Computed values

trigonal Rh2CuAl9 [P-3m1, trigonal] by PET-OMat-S (machine-learned potential) -> elastic constant C44 42.87 GPa, Poisson's ratio (Hill average) 0.356, longitudinal speed of sound in a polycrystal 5.801 km/s, transverse speed of sound in a polycrystal 2.745 km/s, elastic Debye temperature 375.5 K
monoclinic scandium(III) telluride [P21/m, monoclinic] by PET-OMat-S (machine-learned potential) -> formation energy -1.22 eV/atom
triclinic MgHgSn2As3P [P1, triclinic], +2.25% biaxial strain in the (001) plane by DFT-HSE06 -> volume 27.7 Å³/atom
rhombohedral SrAu2Cd [R-3m, rhombohedral], on the lattice of SrAu2In by SCAN -> calculated band gap 0.00 eV
NaCuC2 [P4/mmm] by DFT-HSE06 -> calculated band gap 2.02 eV
B2 CoAl [Pm-3m], +3% shear strain between [001] and [110] by PBEsol+DMFT -> largest lasting moment of a d shell in the paramagnet 0.140 μB, largest instantaneous moment of a d shell 1.314 μB, mass enhancement of the quasiparticles 1.379
tetragonal Hg3ZnSe4 [I-42m, tetragonal] by r2SCAN+D3(BJ)+SOC -> calculated band gap 0.00 eV
hexagonal WTiS2Se2 [P-6m2, hexagonal] by GFN1-xTB (tight binding) -> elastic constant C44 5.58 GPa, Poisson's ratio (Hill average) 0.333